crystal	symmetry	case	method	remark	result
adsorbate-free β-Si3N4(0001)	-	Hf atom (in C9H24HfN3; bonded to 3 N, H and 2 C, and to N of the surface) of the adsorbed product of the step Hf(NEtMe)4 → Hf(NEtMe)3* + NEtMe*, coverage 0.67 per nm²	r2SCAN+rVV10	the surface is metastable, as it has a lower form; the product may have lower forms	shortest Hf–N bond length 2.02 angstrom; largest bond length d(Hf–N) 2.28 angstrom; Hf-H bond distance 2.24 angstrom; shortest Hf–C bond length 2.39 angstrom; largest bond length d(Hf–C) 2.57 angstrom; Hf–N bond length to the surface 1.98 angstrom
the gas-phase dissociative electron attachment e⁻ + Se(NEtMe)(OH) → Se(NEtMe)⁻ + OH	-	-	CCSD(T)//ωB97X-D3(BJ)	not checked against measurements	thermochemical threshold at 0 K 1.10 eV
amorphous indium gallium zinc oxide with an atomic ratio of In:Ga:Zn = 1:2:1	-	O atom (neighbours In at 2.07 Å (which has 5 O), In at 2.09 Å (5 O), In at 2.24 Å (5 O); 3.09 Å from the defect) at an O vacancy holding two H (charge +1; as H2; the missing O was bonded to 2 In, 1 Ga and 1 Zn; nearest metals Zn at 2.3 Å, In at 2.3 Å, In at 2.5 Å, Ga at 2.5 Å and In at 3.3 Å)	HSE06 on r2SCAN geometries	a learned potential made the glass; this form is never the stable one in HSE06	s-orbital spin population in the atom's PAW sphere 0.002 electrons; p component of the local spin magnetization in the PAW sphere 0.040 electrons
loss of one F atom from adsorbed MoO2F to the Mo(321) surface, leaving MoO2* and F*	-	-	harmonic transition-state theory on rev-vdW-DF2	this method missed its lab check on barriers	base-10 logarithm of the forward reaction rate constant in s⁻¹ at 200 °C 10.2; base-10 logarithm of the forward reaction rate constant in s⁻¹ at 300 °C 10.6; base-10 logarithm of the forward reaction rate constant in s⁻¹ at 400 °C 10.9; 300 °C reverse rate constant per site at unit coverages, log10(k/s⁻¹) 2.1
amorphous indium gallium zinc oxide with an atomic ratio of In:Ga:Zn = 3:1:2	-	O atom (bonded to 2 In and 2 Zn; 3.44 Å from the defect) at interstitial H (charge -1; as H on metal; nearest metals In at 1.8 Å, Ga at 2.2 Å, Zn at 2.3 Å, In at 3.1 Å and In at 3.3 Å)	r2SCAN	not checked against measurements; a learned potential made the glass; usually not the lowest form at this charge; without the cell's charged background, about 0.2 eV higher per unit of positive charge; with the core hole its sign may differ	O 1s BE shift (initial state only) vs. mean O BE of the defect-free film 0.34 eV; change in the atom's initial-state O 1s binding energy on introducing the defect -0.02 eV
loss of one H atom from adsorbed CHCHCHCHCH to the Ru(10-11) surface, leaving CHCHCHCHC* and H*	-	-	optB88-vdW//rev-vdW-DF2	not checked against measurements	reaction energy with each species adsorbed separately -0.64 eV
ZnInGaO4	R3m	Sc on Ga's site, ordered model, neutral, 1e20 defects/cm³, averaged over directions	HSE06 (partly with r2SCAN force constants) + T-matrix and Boltzmann transport	the same calculation in r2SCAN missed its lab check; the real, disordered material conducts heat much less well	κ_L at 200 K 43.3 W m-1 K-1; κ_L at 400 K 17.5 W m-1 K-1; κ_L at 600 K 10.9 W m-1 K-1
the gas-phase reaction Hf(CH3O)3Cp + Si(OH)(NH2)3 → Hf(OSi(NH2)3)(CH3O)2Cp + CH3OH	-	second reactant: a molecular model of a silanol on nitride; surface modeled: silicon nitride	PW6B95-D3(BJ)//ωB97X-D3(BJ)	not checked against measurements; the saddle lies below the separated products	enthalpic barrier at 298 K from infinitely separated reactants along the singlet reaction path -27.9 kJ mol⁻¹
N on O's site with added H near the interface of amorphous HfO2 on amorphous InGa3Zn2O8	-	6.4 Å into the amorphous InGa3Zn2O8 from interface 1	HISS	one site in one model; a metastable level in HSE06; the passivant doesn't stay bonded at the defect; includes a wider rearrangement of the stack; its depth differs with its charge; the same calculation in HSE06 missed its lab check	thermodynamic charge-state transition energy (+2/+1) measured from the valence band top of amorphous InGa3Zn2O8 2.19 eV
α-quartz SiO2(0001) with 9.7 geminal silanols per nm²	-	recoil ejection of Si(OH)2 from the surface, kick along the outward normal to the group Si(OH)2 as a whole, which has 2 Si-O bonds to the surface and whose Si lies 1.00 Å below the highest atom, 1.44 nm² cell at 0 K	r2SCAN molecular dynamics	not checked against measurements; may be off, as the trajectory didn't conserve energy well	estimated outward kinetic energy E_k retained by SiO(OH)2 after ejection by a recoil of 17.04 eV 0.17 eV
gaseous NbCl2⁻	-	triplet, anion of: niobium dichloride	B2GP-PLYP-D3(BJ)//ωB97X-D3(BJ)	a ground state's spin is unsure	ΔE_el(triplet → quintet) 0.01 eV
Σ3 (111)[1-10] symmetric tilt grain boundary of CsCl-structured NiAl with substitutional Si on Al sites	-	3.52 solute atoms per nm²	LAK + Landauer transport	the same calculation in r2SCAN missed its lab check on pure metals' clean boundaries; may not be converged	segregation-induced change in GB specific resistance 0.083 fΩ m²; AR 0.801 fΩ m²; mean reflection coefficient for electrons 46.4 %; G/A (Landauer) 0.5786 ×10¹⁵ S/m²
pristine Pt(111)	-	one impact of a neutral 6.8 eV Xe atom, incident at 30° from the normal, on a line that passes 1.38 Å from Pt at the top and 1.69 Å from Pt at the top, slab at 0 K, at the moment of the greatest force on the projectile	r2SCAN molecular dynamics	one trajectory, not a mean	projectile force F_proj 11.3 eV/Å; distance r from the incident particle to the nearest Pt atom 2.22 angstrom; depth z of the projectile (z = 0 at the topmost host atom, z > 0 below) -1.66 angstrom; projectile kinetic energy E_k 1.98 eV
bare Cu(110)	-	reaction Hf(NMe2)4 → C8H23HfN4* + H* (by C-H scission; Hf(NMe2)4 = tetrakis(dimethylamido)hafnium) at a full inhibitor layer of butanethiol (bound by BuSH → C4H9S* + ½ H2; 5.6 per nm²), 1.08 nm² cell, gas at 10 Pa	transition-state theory on optB88-vdW//r2SCAN+rVV10	not checked against measurements; a surface atom is drawn up, over an unknown barrier; from a constrained structure, not a true saddle; the final products' energy is unknown; the inhibitors move aside, over an unknown barrier; with estimated vibrations	log10 of the site-normalised net rate (s⁻¹) at 150 °C, parallel reactions not considered -39.6; log10 of the site-normalised net rate (s⁻¹) at 250 °C, parallel reactions not considered -33.1; log10 of the site-normalised net rate (s⁻¹) at 350 °C, parallel reactions not considered -28.6
bimolecular gas-phase exchange TiF4 + SiH2Cl2 → TiClF3 + SiH2ClF	-	-	ωB97M-V//ωB97X-D3(BJ)	-	Eckart tunneling coefficient of the highest-lying transition state at 100 °C 1; Eckart tunneling coefficient of the highest-lying transition state at 200 °C 1; Eckart tunneling coefficient of the highest-lying transition state at 300 °C 1; Eckart tunneling coefficient of the highest-lying transition state at 400 °C 1
(01-12) InF3	-	reaction InCl* + 2 F* → In vacancy + InF2Cl(g) at a top In atom (originally bonded to 6 F), 1.17 nm² cell	rev-vdW-DF2//r2SCAN+rVV10	not checked against measurements	E_des(etch product) 4.02 eV
gas-phase dissociative electron attachment e⁻ + WMe6 → WMe5⁻ + CH3	-	-	r2SCAN-D4//ωB97X-D3(BJ)	not checked against measurements	thermochemical threshold at 0 K 0.66 eV
zinc and hafnium co-doped GaN, rocksalt phase, at 16.7% and 16.7% of the cation sites, respectively	-	stress-free, one quasi-random Ga32Zn8Hf8N48 cell	LDA	not checked against measurements	lattice constant a 4.269 angstrom
a-SiBCN (8 at.% H, Si28B24N54C8H10 supercell)	-	reaction Si-N + H2 → Si-H + H-N of one molecule with one Si-N bond, at one 1.77 Å bond picked as typical, with the attacked Si bonded to 4 N, and the leaving N to 1 B and 2 Si at angles of 110° and 130° to the bond	r2SCAN on r2SCAN+rVV10 geometries	the same calculation in r2SCAN+rVV10 missed its lab check on reaction energies; the glass is a bond-switching model; other bonds change too; this glass's gap and easiest reactions may be those of defects; the attacked bond doesn't fully break	reaction energy ΔE referenced to the isolated molecule and the bare glass, negative if favorable 1.14 eV
Si0.5Ge0.5(100)-(2×1) with one F per dimer atom	-	etch step F2(g) → F (on its neighbour Si and a further Si) + F (on its neighbour Si), with the surface's Si-Si parted (the first reaction of F2 near the Ge-Si dimer bond of (*Si)2(*SiF)GeF), at a site where one Ge atom starts bonded to F at 1.74, Si at 2.40, Si at 2.41, Si at 2.46 Å, 1.22 nm² cell	r2SCAN+rVV10	one random arrangement of the alloy; the saddle may be that of another motion	r‡(F-F), bond cleaved in the reaction 1.42 angstrom; lower bound on the imaginary-mode wavenumber of the transition state 117 cm^-1
arsenic triselenide (As2Se3)	C2/m, monoclinic	substitutional Cl on the Se site (Cl_Se), on the 4i site with 3 As neighbours at a mean 2.62 Å	DD-RSH-CAM	-	d_min(Cl–As), q = +1 2.36 angstrom; displacement of Cl from the lattice site in charge state +1 0.17 angstrom; d_min(Cl–As), q = -1 2.32 angstrom; displacement of Cl from the lattice site in charge state -1 0.53 angstrom
InGaZnO4:Ti (R3m) at a doping concentration of 7.7×10²⁰ cm⁻³ (6.25% of Ga replaced)	-	crystal with Ga and Zn in separate layers, periodic array of neutral dopants, at the undoped r2SCAN lattice, no spin-orbit coupling	TASK on r2SCAN geometries	not checked against measurements; the band is ill-defined, so it's taken as rigid; dopant states pin the Fermi level, so the carrier count is an estimate	height of the Fermi level above the conduction band bottom 0.857 eV
Si-substituted rutile TiO2 (1 Si_Ti per 8-f.u. cell)	-	(110) film at 0% biaxial strain, space group C2/m	PBEsol	not checked against measurements; for one orientation of the dopants	lowest non-acoustic phonon frequency at the gamma point (24-atom cell, LO-TO splitting omitted) 72 cm^-1; highest long-wavelength optical phonon frequency (24-atom cell, no longitudinal-transverse splitting) 812 cm^-1
amorphous TiO2 with 4.1 OH per nm²	-	reaction O-H* + Ru(EtCp)(NC4H4) → O-Ru(NC4H4)* + EtCpH (Ru(EtCp)(NC4H4) = (ethylcyclopentadienyl)(pyrrolyl)ruthenium), 1.46 nm² cell, gas at 10 Pa	transition-state theory on HSE06-D3(BJ)//r2SCAN+rVV10	r2SCAN+rVV10 missed its lab check on sticking probabilities; one patch of a glass that a learned potential made; the saddle may be that of another motion; with estimated vibrations	log10(k/s⁻¹) from the adsorbed state at 250 °C -7.5
gas-phase EI fragmentation pathway SiFClI2 + e⁻ → SiFI2 + Cl⁺ + 2e⁻	-	-	B2GP-PLYP-D3(BJ)//ωB97X-D3(BJ)	not checked against measurements	thermochemical threshold at 0 K 17.34 eV
hydroxylated monoclinic HfO2(-111), with 2.3 terminal OH and 2.3 bridging OH per nm²	-	C atom (bonded to 2 H, C and S) of intact adsorbed BuSH, coverage 0.76 per nm²	r2SCAN on r2SCAN+rVV10 geometries	-	C Bader charge (ground state) -0.06 e; final-state partial charge on C from Bader analysis, including the charge of the core hole -1.07 e; ΔN_Bader of the adsorbate (core-hole state minus ground state, overestimates charge transfer) 0.14
Sc3TlB	Pm-3m, cubic	r2SCAN structure	HSE06	-	resistivity–mean free path product, constant-λ approximation 18.9 ×10⁻¹⁶ Ω m²
the reaction cyclo[CH2CH2CH2CH2CH2]* → cyclo[CH2CH2CH2CH2CH]* + H* on Al/Co-terminated CoAl(110)	-	-	harmonic transition-state theory on optB88-vdW//rev-vdW-DF2	the same calculation in rev-vdW-DF2 missed its lab check on barriers	base-10 logarithm of the forward reaction rate constant in s⁻¹ at 200 °C 5.9; base-10 logarithm of the forward reaction rate constant in s⁻¹ at 300 °C 7.2; base-10 logarithm of the forward reaction rate constant in s⁻¹ at 400 °C 8.0; 300 °C reverse rate constant per site at unit coverages, log10(k/s⁻¹) 8.0; log10 of the fraction of gas-phase collisions with the surface that lead to reaction at 300 °C -4.1
diamond cubic silicon	Fd-3m, cubic	substitutional Ag impurity (Ag_Si), charge -2, spin 1/2, about C1 symmetry, nucleus: Si with 4 Si at 2.36 to 2.37 Å, 7.64 Å from the atom with the most spin	HSE06	-	Voronoi spin population of the atom 0.029 electrons; s-orbital spin population in the atom's PAW sphere 0.003 electrons; integrated p spin density inside the atomic PAW sphere 0.010 electrons; d-projected spin magnetization within the atom's PAW sphere 0.001 electrons
gas-phase reaction Nb(tBu)Cl4 → NbCl4 + tBu	-	-	ωB97M(2)//PBE0-D3(BJ)	not checked against measurements	BDE at 298 K 131.1 kJ mol⁻¹
α-alumina	R-3c, rhombohedral	C-C pair (C_O–C_O), charge +2, atom: C with 1 C at 1.25 Å and 2 Al at 2.06 to 2.19 Å, part of the defect	HSE06 ΔSCF on r2SCAN geometries	such values missed their lab check	C 1s core-level shift with respect to C_Al in the +1 charge state -5.76 eV
amorphous In-Ga-Zn oxide (In:Ga:Zn = 2:1:2)	-	O atom (bonded to 2 In and 1 Zn; 3.48 Å from the defect) at an O vacancy (charge +2; the missing O was bonded to 2 In and 2 Zn; nearest metals In at 2.4 Å, Zn at 2.7 Å, In at 2.8 Å, Zn at 3.2 Å and In at 3.6 Å)	r2SCAN	not checked against measurements; a learned potential made the glass; includes a lasting rearrangement of the glass; without the cell's charged background, about 0.2 eV higher per unit of positive charge; with the core hole its sign may differ	O 1s BE shift (initial state only) vs. mean O BE of the defect-free film -0.45 eV; change in the atom's initial-state O 1s binding energy on introducing the defect 0.10 eV